Computed values

- Ag2AsS3 in Imm2: r2SCAN B0 51 GPa